DFT results

* near-interface V_O–F complex for SiO$_{2}$ on Si$_{0.5}$Ge$_{0.5}$(001) pseudomorphically strained to Si, in the Si$_{0.5}$Ge$_{0.5}$, 0.3 Å away from interface 1: TASK (remark: one site in one model; shallow levels aren't counted) stable charge state at the VBM of Si$_{0.5}$Ge$_{0.5}$ 1 e, stable defect charge state at E$_{F}$ = E$_{C}$ of Si$_{0.5}$Ge$_{0.5}$ -1 e